Within PET-OMAD-S (machine-learned potential), ZrGe2 (Fddd, no. 70) is found to have an energy of formation of -0.64 eV per atom.

Al2CoNb (P4/mmm, no. 123) (spin-polarized, FM) was studied in DFT (LDA) (remark: doubtful: it includes the strain energy of another functional's geometry), where its energy of formation equals -0.33 eV per atom.

Within DFT (PBE), SnZnSSe (P4/mmm, no. 123) is found to have an energy of formation of -0.36 eV per atom.

Within DFT (r2SCAN), Au2PtIr (P-6m2, no. 187) is found to have an energy of formation of 0.27 eV per atom.

Ni2PdIrSi4 (Pm, no. 6) was studied in DFT (PBE) (remark: doubtful: it includes the strain energy of another functional's geometry), where its energy of formation equals -0.54 eV per atom.

Y2Ni3AsCl (R3m) was studied in DFT (PBEsol), where its energy of formation equals -0.63 eV per atom.

Within DFT (r2SCAN), wurtzite MgO (P63mc) is found to have an energy of formation of -2.92 eV per atom. Measurements on MgO (periclase, Fm-3m) find a formation enthalpy of -143.84 kcal/mol.

Nb2CaBaO6 (P4/mmm, no. 123) was studied in DFT (LDA) (remark: doubtful: it includes the strain energy of another functional's geometry), where its energy of formation equals -3.25 eV per atom.